Computed values

[r2SCAN ΔSCF on r2SCAN+rVV10 geometries] amorphous Ta2O5 with 4.7 OH groups/nm², C atom (in C9H21O3Ti; bonded to H, O and 2 C; one of 3 alike) of the adsorbed product of the step O-H* + Ti(OiPr)4 → O-Ti(OiPr)3* + iPrOH, coverage 0.79 per nm² (remark: not checked against measurements; one small patch, and a learned potential made the glass; the surface is metastable, as it has a lower form; the product may have lower forms): core-level C 1s binding-energy shift (relative to C bonded to H, O and 2 C in gaseous Ti(OiPr)4) = -0.75 eV, initial-state part of the C 1s shift (relative to C bonded to H, O and 2 C in gaseous Ti(OiPr)4) = 0.17 eV, final-state (screening) part of the C 1s shift (relative to C bonded to H, O and 2 C in gaseous Ti(OiPr)4) = -0.92 eV
[RPBE] Cl diffusion along the coincidence interface of Mo(110) with N-terminated wurtzite AlN(000-1), matched at 6:5 surface cells, rotated by 19.5°, AlN strained by 1.4% and -0.6% (remark: the same calculation in r2SCAN missed its lab check; an idealized interface): ΔE_sub of Cl relative to the most stable Cl state there = 0.05 eV, energy of the Cl_Mo–V_Mo pair relative to the most stable Cl state there = 0.00 eV
[RPBE on r2SCAN+rVV10 geometries] one Ga atom on a perfect, vacancy-free 1T-PtS2 ML sheet (freestanding) (remark: the same calculation in r2SCAN+rVV10 missed its lab check; at its deepest site the atom has taken the place of one Pt, which it pushed off): E_bind at the most favourable binding site, free-atom reference, positive when bound = 2.09 eV
[r2SCAN] Mg atom dissolved interstitially in amorphous CaMgSi2O6, charge 0, mean over cells' lowest sites (remark: this method missed its lab check; a learned potential made the glass): dNN of Mg = 2.00 Å
[binary-encounter-Bethe (BEB) theory on G0W0 levels//ωB97X-D3(BJ)] gaseous InH2F, name: fluorodihydridoindium (remark: not checked against measurements): total electron impact ionisation cross-section at 100 eV = 6.15 Å², total electron impact ionisation cross-section at 200 eV = 5.41 Å², total electron impact ionisation cross-section at 500 eV = 3.51 Å², total electron impact ionisation cross-section at 1000 eV = 2.22 Å²
[RPBE] Ge in Fd-3m, ordered alloy with P on 1 of 16 Ge sites, neutral Ge15P cell of symmetry F-43m, in shear on (111) along [11-2], other stresses relaxed: shear stress (true) at 35% applied shear strain = 4.33 GPa, shear stress (true) at 38.5% applied shear strain = 4.18 GPa
[DD-PBE0 on HSE06 geometries] beta-Ga2O3, Vac_O–S_O pair, charge +1, spin 1/2, on the O site with 3 Ga at a mean 1.91 Å and the O site with 3 Ga at a mean 1.91 Å, about C1 symmetry, nucleus: Ga with 5 O at 1.90 to 2.02 Å, 3.54 Å from the atom with the most spin (remark: this charge is never the stable one): nuclear quadrupole coupling constant (NQCC) of gallium-69 = 27.9 MHz, Voronoi atomic spin population ρ = 0.058 electrons
[PBEsol on HSE06 geometries] rutile SnO2 in #136, In_Sn–Ga_Sn pair, charge -1, spin 1/2, about Cs symmetry, nucleus: Sn with 6 O at 2.02 to 2.10 Å, 3.77 Å from the atom with the most spin: Voronoi atomic spin population ρ = -0.001 electrons
[RPBE ΔSCF on r2SCAN+rVV10 geometries] uncovered (0001) face of ruthenium, surface Ru atom (bonded to 9 Ru, and to 2 C of the adsorbate; 0.1 Å above the adsorbate-free surface's top heavy atom; one of 2 alike) beside intact adsorbed RuCp2, coverage 0.99 per nm² (remark: its lab check passed, but had no case like this; partly dissociated, with a bond stretched by over 18%): Ru 3d5/2 core-level binding energy (CLBE, Fermi-level reference, aligned to one measured peak) = 279.74 eV, Ru 3d5/2 binding energy shift relative to the substrate peak = -0.25 eV
[rev-vdW-DF2] reaction HfBr* + H* → Hf* + HBr* on Hf/N-terminated HfN(100) (remark: this method missed its lab check; freeing the products takes more than this barrier; probably too high; only an estimate, as no saddle converged; a reactant or product has no intact minimum): barrier height from the separately adsorbed reactants = 3.19 eV
[DD-PBE0] F_i in a-Ga-Zn-O (Ga:Zn = 5:1), at a site where it rests at charge -1 as a fluoride ion, with F bonded to Ga at 1.94 Å, Ga at 1.96 Å, Fermi level at the conduction band minimum, against ½F2 (remark: a learned potential made the glass; not checked against measurements; one site in one model): energy required to form the defect in charge state -1 = -4.21 eV
[DD-r2SCAN] zinc blende GaAs, H_i–Cu_Ga pair, net spin 1 μB at charge 0 and 0 μB at charge -1 (remark: from an extrapolated curve; such barriers missed their lab check, and real ones can be far lower): classical hole capture barrier at charge -1 from the configuration coordinate diagram = 0.17 eV